Computed values

At the PBEsol ΔSCF on HSE06 geometries level, a Si atom (bonded to 1 H at 1.70 Å and 4 Si at 2.33 to 2.53 Å; bonded to the added H; 7.9 Å into the Si from the interface) at interstitial H (charge -1; 8.5 Å into the Si from the interface) in a stack of SiO2 on (111)-oriented Si (remark: atoms' shifts narrowly missed their lab check; one small model of the interface; the frozen core made Si's shifts 12% too large in test molecules) shows a core-level Si 2p binding-energy shift (relative to the same atom without the defect) of -0.46 eV, an initial-state part of the Si 2p shift (relative to the same atom without the defect) of -0.47 eV and a final-state (screening) part of the Si 2p shift (relative to the same atom without the defect) of 0.01 eV. At the LAK ΔSCF on r2SCAN geometries level, a Si atom (bonded to 2 O at 1.62 to 1.63 Å and 2 Pt at 2.29 to 2.33 Å; 2.1 Å into the amorphous SiO2 from the electrode's outer plane) in a stack of Pt(111)/a-SiO2/Pt(111) (remark: atoms' shifts narrowly missed their lab check; one small model of the interface; the stack has a lower, rebuilt form; the shift's zero is unsure by a few tenths of an eV; the frozen core made Si's shifts 12% too large in test molecules) shows a core-level Si 2p binding-energy shift (relative to the mean line 3 to 5.5 Å from the metal in the amorphous SiO2) of -1.82 eV. At the r2SCAN ΔSCF on HSE06 geometries level, a Si atom (bonded to 1 H at 1.48 Å, 2 O at 1.63 to 1.64 Å and 1 Si at 2.36 Å; bonded to the added H; 0.1 Å into the Si0.75Ge0.25 from the interface) at interstitial H (charge 0; spin moment 1 μB; 0.9 Å into the amorphous SiO2 from the interface) in a stack of SiO2/Si0.75Ge0.25(001) strained to Si (remark: atoms' shifts narrowly missed their lab check; one small model of the interface; the alloy is an ordered stand-in; the mean of any spin-split line; the frozen core made Si's shifts 12% too large in test molecules) shows a core-level Si 2p binding-energy shift (relative to the same atom without the defect) of 0.21 eV. According to r2SCAN ΔSCF on HSE06 geometries, a Si atom (bonded to 3 O at 1.61 to 1.66 Å and 1 Si at 2.41 Å; 1.3 Å from the defect's centre; 3.6 Å into the amorphous SiO2 from the interface at the Si face (0001) of 4H-SiC) at an O vacancy (charge +2; 2.7 Å into the amorphous SiO2 from the interface at the Si face (0001) of 4H-SiC) in a stack of 4H-SiC/SiO2 heterostructure formed on the polar faces (remark: atoms' shifts narrowly missed their lab check; one small model of the interface; the frozen core made Si's shifts 12% too large in test molecules; not converged with the cell's size) has a core-level Si 2p binding-energy shift (relative to the same atom without the defect) of -0.24 eV. At the PBEsol ΔSCF on HSE06 geometries level, a Si atom (bonded to 3 N at 1.75 to 1.79 Å and 1 Si at 2.43 Å; 1.5 Å from the defect's centre; 0.5 Å into the amorphous Si3N4 from the interface) at an O vacancy (charge 0; 0.3 Å into the amorphous Si3N4 from the interface) in a stack of SiO2-on-Si3N4 structure (remark: atoms' shifts narrowly missed their lab check; one small model of the interface; the frozen core made Si's shifts 12% too large in test molecules) shows a core-level Si 2p binding-energy shift (relative to the same atom without the defect) of -0.55 eV, an initial-state part of the Si 2p shift (relative to the same atom without the defect) of -0.13 eV and a final-state (screening) part of the Si 2p shift (relative to the same atom without the defect) of -0.42 eV. At the HSE06 ΔSCF level, a Si atom (bonded to 1 N at 1.74 Å and 3 Si at 2.34 to 2.51 Å; bonded to the added N; 1.1 Å into the Si from the interface) at an O vacancy with added NH (charge 0; 0.2 Å into the amorphous Si4O5N2 from the interface) in a stack of Si4O5N2 on (001)-oriented Si (remark: atoms' shifts narrowly missed their lab check; one small model of the interface; the frozen core made Si's shifts 12% too large in test molecules) shows a core-level Si 2p binding-energy shift (relative to the mean line inside the Si without the defect) of 0.62 eV. According to PBEsol ΔSCF on r2SCAN geometries, v_C–Al_Si in 4H-silicon carbide [P63mc, No. 186] (4H polytype, charge -1, on the C site with 4 Si at 1.88 to 1.90 Å and the Si site with 4 C at 1.88 to 1.89 Å, atom: Si with 3 C at 1.88 to 1.94 Å, 1.9 Å from the defect) (remark: such values missed their lab check; the ground state's spin is unsure; the frozen core may make Si's shifts 10 to 20% too large) has a core-level Si 2p binding-energy shift (relative to the same site in the perfect crystal) of -1.33 eV and a core-level Si 2p binding-energy shift (relative to the mean over Si's sites in the perfect crystal) of -1.31 eV. At the HSE06 ΔSCF on r2SCAN geometries level, C on B's site next to Si on B's site in BN [F-43m] (charge 0, atom: Si with 4 N at 1.69 to 1.77 Å and 1 C at 1.87 Å, part of the defect) (remark: such values missed their lab check; the frozen core may make Si's shifts 10 to 20% too large) shows a core-level Si 2p binding-energy shift (relative to Si on B's site at charge +1) of -1.45 eV. At the r2SCAN ΔSCF level, a Si atom (bonded to 3 O at 1.64 to 1.70 Å and 1 N at 1.74 Å; bonded to the added N; 3.0 Å into the amorphous SiO2 from the electrode's outer plane) at N on O's site (1.5 Å outside the electrode's outer plane) in a stack of Mo(110)/a-SiO2/Mo(110) (+1.8 O/nm²) (remark: atoms' shifts narrowly missed their lab check; one small model of the interface; the stack has a lower, rebuilt form; the frozen core made Si's shifts 12% too large in test molecules) shows a core-level Si 2p binding-energy shift (relative to the same atom without the defect) of -0.35 eV. At the r2SCAN ΔSCF on HSE06 geometries level, a Si atom (bonded to 4 O at 1.60 to 1.68 Å; 3.9 Å from the defect's centre; 2.6 Å into the amorphous SiO2 from the SiO2/Hf0.5Zr0.5O2 interface nearest the channel's lower face) at interstitial H (charge +1; 2.8 Å into the amorphous SiO2 from the SiO2/Hf0.5Zr0.5O2 interface nearest the channel's lower face) in a stack of Hf0.5Zr0.5O2/SiO2/(001) Si heterostructure (remark: atoms' shifts narrowly missed their lab check; one small model of the interface; the frozen core made Si's shifts 12% too large in test molecules) shows a core-level Si 2p binding-energy shift (relative to the same atom without the defect) of 0.24 eV. According to PBEsol ΔSCF on HSE06 geometries, a Si atom (bonded to 3 O at 1.67 to 1.71 Å; 2.2 Å from the defect's centre; 0.9 Å into the amorphous SiO2 from the interface) at an O vacancy with added 2 H (charge -2; 1.1 Å into the amorphous HfO2 from the interface) in a stack of a-HfO2/a-SiO2 stack (remark: atoms' shifts narrowly missed their lab check; one small model of the interface; the frozen core made Si's shifts 12% too large in test molecules) has a core-level Si 2p binding-energy shift (relative to the mean line inside the amorphous SiO2 without the defect) of -2.12 eV, an initial-state part of the Si 2p shift (relative to the mean line inside the amorphous SiO2 without the defect) of -1.29 eV and a final-state (screening) part of the Si 2p shift (relative to the mean line inside the amorphous SiO2 without the defect) of -0.83 eV. At the r2SCAN ΔSCF on HSE06 geometries level, a Si atom (bonded to 3 Si at 2.36 to 2.43 Å; 2.1 Å from the defect's centre; 7.5 Å into the Si from the other interface) at a Si vacancy (charge -2; 7.5 Å into the Si from the interface) in a stack of epi-Si0.75Ge0.25 on (001) Si with no strain relaxation (remark: atoms' shifts narrowly missed their lab check; one small model of the interface; the frozen core made Si's shifts 12% too large in test molecules; includes this model's interface dipole) shows a core-level Si 2p binding-energy shift (relative to the mean line inside the Si0.75Ge0.25 without the defect) of -0.93 eV. At the HSE06 ΔSCF level, a Si atom (bonded to 3 O at 1.58 to 1.69 Å and 1 F at 1.61 Å; bonded to the added F; 0.3 Å into the amorphous SiO2 from the interface) at an O vacancy with added H and F (charge +2; 0.3 Å into the amorphous InGaZnO4 from the interface) in a stack of a-SiO2/a-InGaZnO4 stack (remark: atoms' shifts narrowly missed their lab check; one small model of the interface; includes a wider rearrangement of the stack; the frozen core made Si's shifts 12% too large in test molecules) shows a core-level Si 2p binding-energy shift (relative to the mean line inside the amorphous SiO2 without the defect) of 0.99 eV. At the PBEsol ΔSCF on r2SCAN geometries level, a Si atom (bonded to 3 O at 1.61 to 1.67 Å and 1 Si at 2.41 Å; 1.5 Å from the defect's centre; 4.2 Å into the amorphous SiO2 from the electrode's outer plane) at an O vacancy (4.1 Å into the amorphous SiO2 from the electrode's outer plane) in a stack of a-HfO2/a-SiO2 between TiN(001) electrodes with 1.7 extra O atoms per nm² (remark: atoms' shifts narrowly missed their lab check; one small model of the interface; the stack has a lower, rebuilt form; the shift's zero is unsure by a few tenths of an eV; the frozen core made Si's shifts 12% too large in test molecules) shows a core-level Si 2p binding-energy shift (relative to the mean line 3 to 5.5 Å from the metal in the amorphous SiO2 without the defect) of -0.16 eV, an initial-state part of the Si 2p shift (relative to the mean line 3 to 5.5 Å from the metal in the amorphous SiO2 without the defect) of 0.11 eV and a final-state (screening) part of the Si 2p shift (relative to the mean line 3 to 5.5 Å from the metal in the amorphous SiO2 without the defect) of -0.27 eV. At the r2SCAN ΔSCF on HSE06 geometries level, a Si atom (bonded to 4 O at 1.59 to 1.63 Å; 7.3 Å from the defect's centre; 0.6 Å into the amorphous SiO2 from the interface) at interstitial H (charge +1; 2.1 Å into the amorphous SiO2 from the interface) in a stack of (100)-oriented orthorhombic Hf0.5Zr0.5O2 on amorphous SiO2 (remark: atoms' shifts narrowly missed their lab check; one small model of the interface; the alloy is an ordered stand-in; the frozen core made Si's shifts 12% too large in test molecules) shows a core-level Si 2p binding-energy shift (relative to the mean line inside the amorphous SiO2 without the defect) of -0.59 eV. At the r2SCAN ΔSCF on HSE06 geometries level, a Si atom (bonded to 3 N at 1.71 to 1.77 Å and 1 Se at 2.29 Å; bonded to the added Se; 2.1 Å into the amorphous Si3N4 from the interface at the metal face (0001) of Al0.25Ga0.75N) at an N dangling bond (backed by two Si and one Al) with Se in place of the N (charge +1; spin moment 1 μB; 1.4 Å into the amorphous Si3N4 from the interface at the metal face (0001) of Al0.25Ga0.75N) in a stack of Si3N4/Al0.25Ga0.75N structure with polar interfaces (remark: atoms' shifts narrowly missed their lab check; one small model of the interface; the mean of any spin-split line; its carriers may lie in a trap of the stack's own; the frozen core made Si's shifts 12% too large in test molecules) shows a core-level Si 2p binding-energy shift (relative to the mean line inside the amorphous Si3N4 without the defect) of 0.08 eV. According to PBEsol ΔSCF on r2SCAN geometries, Bi_Si–Bi_Si in diamond cubic silicon (charge 0, atom: Si with 3 Si at 2.32 to 2.36 Å and 1 Bi at 2.60 Å, 2.6 Å from the defect) (remark: such values missed their lab check; one k-point can split like atoms by about 0.3 eV; the frozen core may make Si's shifts 10 to 20% too large) has a core-level Si 2p binding-energy shift (relative to the perfect crystal) of -0.04 eV. According to PBEsol ΔSCF on HSE06 geometries, a Si atom (bonded to 1 H at 1.44 Å and 3 O at 1.58 to 1.63 Å; bonded to the added H; 1.9 Å into the amorphous SiO2 from the interface) at an N vacancy with added 2 H (charge +1; 0.3 Å into the amorphous SiO2 from the interface) in a stack of SiO2 layer on the (1-100) surface of GaN (remark: atoms' shifts narrowly missed their lab check; one small model of the interface; atoms move off their sites; a lower structure may be missing; the frozen core made Si's shifts 12% too large in test molecules) has a core-level Si 2p binding-energy shift (relative to the same atom without the defect) of 0.36 eV, an initial-state part of the Si 2p shift (relative to the same atom without the defect) of 0.24 eV and a final-state (screening) part of the Si 2p shift (relative to the same atom without the defect) of 0.12 eV. At the PBEsol ΔSCF on HSE06+D3(BJ) geometries level, a Si atom (bonded to 3 O at 1.59 to 1.60 Å and 1 S at 2.33 Å; 2.6 Å from the defect's centre; 1.4 Å into the amorphous SiO2 from the interface) at an O vacancy (charge +2; 1.8 Å into the amorphous SiO2 from the interface) in a stack of amorphous SiO2/monolayer MoS2 stack (remark: atoms' shifts narrowly missed their lab check; one small model of the interface; includes a wider rearrangement of the stack; the frozen core made Si's shifts 12% too large in test molecules) shows a core-level Si 2p binding-energy shift (relative to the same atom without the defect) of 0.87 eV, an initial-state part of the Si 2p shift (relative to the same atom without the defect) of 1.85 eV and a final-state (screening) part of the Si 2p shift (relative to the same atom without the defect) of -0.98 eV. At the PBEsol ΔSCF on r2SCAN geometries level, v_P–Si_Ga in zinc-blende gallium phosphide [F-43m, No. 216] (charge 0, atom: Si with 3 P at 2.32 to 2.35 Å, part of the defect) (remark: such values missed their lab check; one k-point can split like atoms by about 0.3 eV; the frozen core may make Si's shifts 10 to 20% too large) shows a core-level Si 2p binding-energy shift (relative to Si on Ga's site at charge +1) of -1.55 eV. According to r2SCAN ΔSCF on HSE06 geometries, a Si atom (bonded to 1 O at 1.67 Å, 2 N at 1.73 to 1.77 Å and 1 Si at 2.36 Å; 1.3 Å from the defect's centre; 1.1 Å into the amorphous Si2N2O from the interface) at an O vacancy (charge 0; 0.5 Å into the amorphous Si2N2O from the interface) in a stack of Si2N2O on Si(001) (remark: atoms' shifts narrowly missed their lab check; one small model of the interface; the frozen core made Si's shifts 12% too large in test molecules; includes this model's interface dipole) has a core-level Si 2p binding-energy shift (relative to the mean line inside the Si without the defect) of 2.36 eV. According to PBEsol ΔSCF on HSE06 geometries, a Si atom (bonded to 1 F at 1.60 Å, 1 O at 1.64 Å and 2 Si at 2.35 Å; bonded to the added F; 0.5 Å into the Si from the Si/SiO2 interface at the channel's lower face) at a Si dangling bond (backed by two Si and one O) with added F (charge 0; 0.2 Å into the amorphous SiO2 from the Si/SiO2 interface at the channel's lower face) in a stack of HfO2/nitrided SiO2 bilayer on a (001)-oriented silicon substrate (remark: atoms' shifts narrowly missed their lab check; one small model of the interface; the frozen core made Si's shifts 12% too large in test molecules) has a core-level Si 2p binding-energy shift (relative to the same atom without the defect) of 0.77 eV, an initial-state part of the Si 2p shift (relative to the same atom without the defect) of 0.63 eV and a final-state (screening) part of the Si 2p shift (relative to the same atom without the defect) of 0.14 eV. At the PBEsol ΔSCF on HSE06 geometries level, a Si atom (bonded to 3 O at 1.62 to 1.65 Å and 1 Si at 2.56 Å; 1.3 Å from the defect's centre; 1.7 Å into the amorphous SiO2 from the interface) at an O vacancy (charge 0; 2.2 Å into the amorphous SiO2 from the interface) in a stack of SiO2/Si0.5Ge0.5(001) strained to Si (remark: atoms' shifts narrowly missed their lab check; one small model of the interface; the alloy is an ordered stand-in; the frozen core made Si's shifts 12% too large in test molecules; includes this model's interface dipole) shows a core-level Si 2p binding-energy shift (relative to the mean line inside the Si0.5Ge0.5 without the defect) of 2.92 eV, an initial-state part of the Si 2p shift (relative to the mean line inside the Si0.5Ge0.5 without the defect) of 1.49 eV and a final-state (screening) part of the Si 2p shift (relative to the mean line inside the Si0.5Ge0.5 without the defect) of 1.43 eV. At the HSE06 ΔSCF on r2SCAN geometries level, Pt on Si's site in zinc-blende SiGe [F-43m] (an ordered alloy, charge -2, atom: Si with 4 Ge at 2.34 to 2.40 Å, 4.0 Å from the defect) (remark: such values missed their lab check; metastable, as the same atoms form a lower defect; the ground state's spin is unsure; one k-point can split like atoms by about 0.3 eV; the frozen core may make Si's shifts 10 to 20% too large) shows a core-level Si 2p binding-energy shift (relative to the perfect crystal) of -0.70 eV. At the HSE06 ΔSCF level, a Si atom (bonded to 1 H at 1.48 Å, 2 Si at 2.32 to 2.33 Å and 1 Ge at 2.38 Å; bonded to the added H; 1.6 Å into the Si0.75Ge0.25 from the Si0.75Ge0.25/SiO2 interface at the channel's upper face) at a Si vacancy with added 3 H (charge 0; spin moment 1 μB; 2.9 Å into the Si0.75Ge0.25 from the Si0.75Ge0.25/SiO2 interface at the channel's upper face) in a stack of HfO2/SiO2 bilayer on (001)-oriented Si0.75Ge0.25 epitaxially strained to the Si lattice (remark: atoms' shifts narrowly missed their lab check; one small model of the interface; the alloy is an ordered stand-in; the mean of any spin-split line; the frozen core made Si's shifts 12% too large in test molecules) shows a core-level Si 2p binding-energy shift (relative to the mean line inside the Si0.75Ge0.25 without the defect) of -0.10 eV. At the HSE06 ΔSCF on r2SCAN geometries level, Sr_La–Si_La in hexagonal lanthanum oxide [P-3m1, No. 164] (charge 0, atom: Si with 4 O at 1.65 to 1.67 Å, part of the defect) (remark: such values missed their lab check; the frozen core may make Si's shifts 10 to 20% too large) shows a core-level Si 2p binding-energy shift (relative to Si on La's site at charge +1) of -0.16 eV. At the PBEsol ΔSCF on HSE06 geometries level, a Si atom (bonded to 3 N at 1.73 to 1.80 Å; 1.7 Å from the defect's centre; 4.5 Å into the amorphous Si3N4 from the interface at the Ga face (0001) of GaN) at an N vacancy (charge 0; spin moment 1 μB; 3.4 Å into the amorphous Si3N4 from the interface at the Ga face (0001) of GaN) in a stack of Si3N4/GaN structure with polar interfaces (remark: atoms' shifts narrowly missed their lab check; one small model of the interface; the mean of any spin-split line; the frozen core made Si's shifts 12% too large in test molecules) shows a core-level Si 2p binding-energy shift (relative to the mean line inside the amorphous Si3N4 without the defect) of -0.77 eV. At the PBEsol ΔSCF on HSE06 geometries level, a Si atom (bonded to 3 Ge at 2.36 to 2.38 Å and 1 Si at 2.38 Å; 5.5 Å from the defect's centre; 6.0 Å into the Si0.5Ge0.5 from the Si0.5Ge0.5/SiO2 interface at the channel's upper face) at interstitial H (charge +1; 8.1 Å into the Si0.5Ge0.5 from the Si0.5Ge0.5/SiO2 interface at the channel's lower face) in a stack of HfO2/SiO2 on Si0.5Ge0.5(001) strained to Si (remark: atoms' shifts narrowly missed their lab check; one small model of the interface; the alloy is an ordered stand-in; includes a wider rearrangement of the stack; atoms move off their sites; the frozen core made Si's shifts 12% too large in test molecules) shows a core-level Si 2p binding-energy shift (relative to the mean line inside the Si0.5Ge0.5 without the defect) of 0.15 eV, an initial-state part of the Si 2p shift (relative to the mean line inside the Si0.5Ge0.5 without the defect) of 0.16 eV and a final-state (screening) part of the Si 2p shift (relative to the mean line inside the Si0.5Ge0.5 without the defect) of -0.01 eV. According to r2SCAN ΔSCF, v_O–Si_Y in bixbyite yttrium oxide (charge -1, on the Y site with 6 O at 2.25 to 2.33 Å, atom: Si with 2 O at 1.73 Å and 2 Y at 2.96 to 2.99 Å, part of the defect) (remark: such values missed their lab check; the frozen core may make Si's shifts 10 to 20% too large) has a core-level Si 2p binding-energy shift (relative to Si on Y's site at charge +1) of -3.09 eV, an initial-state part of the Si 2p shift (relative to Si on Y's site at charge +1) of -1.80 eV and a final-state (screening) part of the Si 2p shift (relative to Si on Y's site at charge +1) of -1.29 eV. At the PBEsol ΔSCF on HSE06 geometries level, a Si atom (bonded to 4 O at 1.59 to 1.71 Å; 2.1 Å from the defect's centre; 1.6 Å into the amorphous SiO2 from the interface) at an O vacancy (charge +2; 0.3 Å into the amorphous ZrO2 from the interface) in a stack of amorphous ZrO2 on amorphous SiO2 (remark: atoms' shifts narrowly missed their lab check; one small model of the interface; includes a wider rearrangement of the stack; atoms move off their sites; the frozen core made Si's shifts 12% too large in test molecules) shows a core-level Si 2p binding-energy shift (relative to the same atom without the defect) of 1.69 eV, an initial-state part of the Si 2p shift (relative to the same atom without the defect) of 1.59 eV and a final-state (screening) part of the Si 2p shift (relative to the same atom without the defect) of 0.10 eV. According to HSE06 ΔSCF, a Si atom (bonded to 3 O at 1.61 to 1.64 Å and 1 Si at 2.44 Å; 1.4 Å from the defect's centre; 4.3 Å into the amorphous SiO2 from the interface) at an O vacancy (charge 0; 4.8 Å into the amorphous SiO2 from the interface) in a stack of a-Al2O3/a-SiO2 stack (remark: atoms' shifts narrowly missed their lab check; one small model of the interface; the frozen core made Si's shifts 12% too large in test molecules) has a core-level Si 2p binding-energy shift (relative to the same atom without the defect) of -0.61 eV. According to PBEsol ΔSCF on HSE06 geometries, a Si atom (bonded to 2 Si at 2.35 to 2.61 Å and 2 Ge at 2.40 to 2.48 Å; 2.0 Å from the defect's centre; 4.6 Å into the Si0.5Ge0.5 from the interface) at a Si vacancy (charge -2; 3.5 Å into the Si0.5Ge0.5 from the interface) in a stack of epi-Si0.5Ge0.5 on (001) Si with no strain relaxation (remark: atoms' shifts narrowly missed their lab check; one small model of the interface; the frozen core made Si's shifts 12% too large in test molecules) has a core-level Si 2p binding-energy shift (relative to the mean line inside the Si0.5Ge0.5 without the defect) of -0.58 eV, an initial-state part of the Si 2p shift (relative to the mean line inside the Si0.5Ge0.5 without the defect) of -0.38 eV and a final-state (screening) part of the Si 2p shift (relative to the mean line inside the Si0.5Ge0.5 without the defect) of -0.20 eV.